We ran DFT-PBEsol on Al1 In2 O6 Sc1 (space group #146) (R3-ordered, unlike-pair fraction 58%) and found that its energy relative to the R3 order with 42% unlike pairs is 9.489 meV/atom.